At the MACE-MPA-0 (machine-learned potential) level, RuRb2I6 [Fm-3m, No. 225] (remark: without LO-TO splitting) shows a highest phonon wavenumber at q = 0 (without LO–TO splitting) of 143 1/cm.
According to rVV10, BiBaTe2F [C2/m, No. 12] (remark: without LO-TO splitting) has a highest phonon wavenumber at q = 0 (without LO–TO splitting) of 252 1/cm.
At the PET-OMat-S (machine-learned potential) level, LiPtBa4 [C2/m, No. 12] (remark: without LO-TO splitting) shows a highest phonon wavenumber at q = 0 (without LO–TO splitting) of 244 1/cm.
According to rev-vdW-DF2, ZrSHCl [R3m] (remark: without LO-TO splitting) has a highest phonon wavenumber at q = 0 (without LO–TO splitting) of 1368 1/cm.
At the MACE-MPA-0 (machine-learned potential) level, ZnCdMgSe3 [P63mc, No. 186] (remark: without LO-TO splitting) shows a highest phonon wavenumber at q = 0 (without LO–TO splitting) of 294 1/cm.
According to MACE-MPA-0 (machine-learned potential), Ni5Au3 [I-4m2, No. 119] (remark: without LO-TO splitting) has a highest phonon wavenumber at q = 0 (without LO–TO splitting) of 214 1/cm.
At the PET-OMat-S (machine-learned potential) level, AgV2O6 [P-1, No. 2] (remark: without LO-TO splitting) shows a highest phonon wavenumber at q = 0 (without LO–TO splitting) of 901 1/cm.
At the SevenNet-l3i5 (machine-learned potential) level, ordered HgSe0.25S0.25Te0.5 [I-4, No. 82] (remark: without LO-TO splitting) shows a highest phonon wavenumber at q = 0 (without LO–TO splitting) of 210 1/cm.
According to MACE-MPA-0 (machine-learned potential), Ga2Ti6Se [Fm-3m, No. 225] (remark: without LO-TO splitting) has a highest phonon wavenumber at q = 0 (without LO–TO splitting) of 367 1/cm.
At the rVV10 level, Re2Sn2S7Se [P3m1] (remark: without LO-TO splitting) shows a highest phonon wavenumber at q = 0 (without LO–TO splitting) of 353 1/cm.
According to rVV10, Mn2Ga2Se5 [P-3m1] (remark: not the ground state; without LO-TO splitting) has a highest phonon wavenumber at q = 0 (without LO–TO splitting) of 257 1/cm.
At the rVV10 level, C6H8O2 [C2/c, No. 15] (at 4 GPa) (remark: without LO-TO splitting) shows a highest phonon wavenumber at q = 0 (without LO–TO splitting) of 3160 1/cm.
According to DFT-PBEsol, Co7Ti2 [Fmmm, No. 69] (remark: without LO-TO splitting) has a highest phonon wavenumber at q = 0 (without LO–TO splitting) of 422 1/cm.
According to PET-OMAD-S (machine-learned potential), Mg3Cd2ZnTe6 [P-4m2] (remark: without LO-TO splitting) has a highest phonon wavenumber at q = 0 (without LO–TO splitting) of 282 1/cm.
At the SevenNet-0 (machine-learned potential) level, Be3Mg4S6Se [R3m, No. 160] (remark: without LO-TO splitting) shows a highest phonon wavenumber at q = 0 (without LO–TO splitting) of 617 1/cm.
At the MACE-MPA-0 (machine-learned potential) level, Cu6NAsBi2 [Fm-3m, No. 225] (remark: without LO-TO splitting) shows a highest phonon wavenumber at q = 0 (without LO–TO splitting) of 467 1/cm.
According to DFT-r2SCAN, Co4NbGe3 [I4/mmm, No. 139] (remark: doubtful: it relaxed to a cell whose proportions differ from the given one's by over 8%; without LO-TO splitting) has a highest phonon wavenumber at q = 0 (without LO–TO splitting) of 261 1/cm.
According to PET-OMat-S (machine-learned potential), InB6N4As3 [Imm2, No. 44] (remark: without LO-TO splitting) has a highest phonon wavenumber at q = 0 (without LO–TO splitting) of 876 1/cm.
At the DFT-r2SCAN level, Cs2Eu2AsSb [P4mm] (remark: without LO-TO splitting) shows a highest phonon wavenumber at q = 0 (without LO–TO splitting) of 128 1/cm.
According to DFT-PBEsol, NbW3Co8 [P-4m2] (remark: without LO-TO splitting) has a highest phonon wavenumber at q = 0 (without LO–TO splitting) of 413 1/cm.
At the PET-OMat-S (machine-learned potential) level, Sn2Fe2Ca2C [C2/m, No. 12] (remark: without LO-TO splitting) shows a highest phonon wavenumber at q = 0 (without LO–TO splitting) of 813 1/cm.
At the DFT-PBEsol level, Sn2AgLiTe2F2 [P-4m2, No. 115] (remark: without LO-TO splitting) shows a highest phonon wavenumber at q = 0 (without LO–TO splitting) of 314 1/cm.
According to PET-OMat-S (machine-learned potential), HfFe2 [Fd-3m] (remark: without LO-TO splitting) has a highest phonon wavenumber at q = 0 (without LO–TO splitting) of 341 1/cm.
According to rVV10, C8H20AsLiO4 [C2/c, No. 15] (at 9 GPa) (remark: without LO-TO splitting) has a highest phonon wavenumber at q = 0 (without LO–TO splitting) of 3124 1/cm.
According to PET-OMat-S (machine-learned potential), Cr6PdGa [Pm-3] (remark: without LO-TO splitting) has a highest phonon wavenumber at q = 0 (without LO–TO splitting) of 302 1/cm.
According to PET-OMat-S (machine-learned potential), Al2Ni8P [Immm, No. 71] (remark: without LO-TO splitting) has a highest phonon wavenumber at q = 0 (without LO–TO splitting) of 492 1/cm.
According to MACE-MPA-0 (machine-learned potential), Ni4PtFe [C2/m, No. 12] (remark: without LO-TO splitting) has a highest phonon wavenumber at q = 0 (without LO–TO splitting) of 241 1/cm.
According to PET-MAD-S 1.6 (machine-learned potential), Ti3WCu2 [P4/mmm] (remark: without LO-TO splitting) has a highest phonon wavenumber at q = 0 (without LO–TO splitting) of 260 1/cm.
According to PET-OMAD-S (machine-learned potential), CuV7 [Im-3m, No. 229] (remark: without LO-TO splitting) has a highest phonon wavenumber at q = 0 (without LO–TO splitting) of 293 1/cm.
According to MACE-MPA-0 (machine-learned potential), CoRuF6 [P312] (remark: without LO-TO splitting) has a highest phonon wavenumber at q = 0 (without LO–TO splitting) of 553 1/cm.
According to DFT-HSE06, ordered Mg0.5Zn0.5LaSn [Immm, No. 71] (remark: without LO-TO splitting) has a highest phonon wavenumber at q = 0 (without LO–TO splitting) of 239 1/cm.
At the vdW-DF2 level, Ag3FrS2 [P-3m1, No. 164] (remark: doubtful: it relaxed to a cell whose proportions differ from the given one's by over 8%; without LO-TO splitting) shows a highest phonon wavenumber at q = 0 (without LO–TO splitting) of 310 1/cm.